Simulation summary

- Sn2Ta (Fddd): r2SCAN meta-GGA formation energy from the elements 0.01 eV atom⁻¹
- NiYLa2 (Pnma): r2SCAN meta-GGA (remark: doubtful: it includes the strain energy of another functional's geometry) formation energy from the elements -0.17 eV atom⁻¹
- Mg4Ca8Sr (I4/mmm): optB88-vdW (remark: doubtful: it includes the strain energy of another functional's geometry) formation energy from the elements -0.03 eV atom⁻¹
- Al2NiB2 (P4/mbm): r2SCAN meta-GGA formation energy from the elements -0.19 eV atom⁻¹
- Sc6AsS5 (C2/m): r2SCAN+SOC formation energy from the elements -2.07 eV atom⁻¹
- Ir6TiMg5 (Immm): PET-OMAD-S (machine-learned potential) formation energy from the elements -0.41 eV atom⁻¹
- Nb3Ta5Ba2O12 (Fmmm): r2SCAN+rVV10 (remark: doubtful: it includes the strain energy of another functional's geometry) formation energy from the elements -2.73 eV atom⁻¹
- In2Te (Cmcm): MS0 (remark: doubtful: it includes the strain energy of another functional's geometry) formation energy from the elements -0.16 eV atom⁻¹; vs experimental value: In2Te (phase not stated): formation enthalpy = -19 kcal/mol (298 K)
- Ca3SrBa4Te8 (R-3m): DFT (PBEsol) formation energy from the elements -1.71 eV atom⁻¹
- InZn2Sc3 (P4/mmm): r2SCAN+SOC formation energy from the elements -0.47 eV atom⁻¹
- BiHf2Sb5 (Cm): PET-OMat-S (machine-learned potential) formation energy from the elements -0.19 eV atom⁻¹
- Al4Pt2Ti (R-3m): PET-OMat-S (machine-learned potential) formation energy from the elements -0.87 eV atom⁻¹
- AlPd7Ag (Imm2): LAK (remark: doubtful: it includes the strain energy of another functional's geometry) formation energy from the elements -0.22 eV atom⁻¹
- WMoGe2Si2 (Amm2): N12 (remark: doubtful: it includes the strain energy of another functional's geometry) formation energy from the elements -0.46 eV atom⁻¹
- Cu5Pd6V (Cmmm): DFT (PBEsol) formation energy from the elements -0.16 eV atom⁻¹
- Ge5Si (P-62m): rev-vdW-DF2 (remark: doubtful: it includes the strain energy of another functional's geometry) formation energy from the elements 0.03 eV atom⁻¹
- TlSeO2F (P2_1/m): HSE06 hybrid DFT formation energy from the elements -1.14 eV atom⁻¹
- OsSbTe (P2_1/c): DFT-LDA (remark: doubtful: it includes the strain energy of another functional's geometry) formation energy from the elements -0.12 eV atom⁻¹
- Ge4Sn5SiC6 (Cm): PET-MAD-S 1.6 (machine-learned potential) formation energy from the elements 0.61 eV atom⁻¹
- Al2SiSe (I-42d): rSCAN formation energy from the elements -0.39 eV atom⁻¹
- Ni2TiSi3 (I4/mmm): r2SCAN meta-GGA formation energy from the elements -0.54 eV atom⁻¹
- Mg2Rh3Si (Cmmm): HSE06 hybrid DFT (remark: doubtful: it includes the strain energy of another functional's geometry) formation energy from the elements -0.94 eV atom⁻¹
- TiRbSe2 (C2/c): HSE06 hybrid DFT formation energy from the elements -1.41 eV atom⁻¹
- Ga4Fe6Si3Ge5 (Amm2): DFT (PBEsol) formation energy from the elements -0.26 eV atom⁻¹
- Zn6Hg4Cd2Te9Se3 (Fmm2): MACE-MPA-0 (machine-learned potential) formation energy from the elements -0.41 eV atom⁻¹
- GaZn2Hf2 (Cmmm): r2SCAN+rVV10 (remark: doubtful: it includes the strain energy of another functional's geometry) formation energy from the elements -0.35 eV atom⁻¹
- Hg4TeSO8 (P2): rev-vdW-DF2 formation energy from the elements -0.82 eV atom⁻¹
- Bi2PbTe2Se2 (P2/m): mBEEF (remark: doubtful: it includes the strain energy of another functional's geometry) formation energy from the elements -0.29 eV atom⁻¹
- Ga2BaGe2 (P-3m1): r2SCAN+rVV10 (remark: doubtful: it includes the strain energy of another functional's geometry) formation energy from the elements -0.40 eV atom⁻¹
- Mo3Ta (C2/m): DFT (PBEsol) (remark: doubtful: it relaxed to a cell whose proportions differ from the given one's by over 8%) formation energy from the elements -0.12 eV atom⁻¹
- L12 Al3Ti: OFR2 formation energy from the elements -0.39 eV atom⁻¹; vs experimental value: Al3Ti (I4/mmm): formation enthalpy = -34 kcal/mol
- EuGe2-type BaSi2: OFR2 (remark: doubtful: it includes the strain energy of another functional's geometry) formation energy from the elements -0.43 eV atom⁻¹; vs experimental value: BaSi2 (Pnma): formation enthalpy = -36.6 kcal/mol (298 K)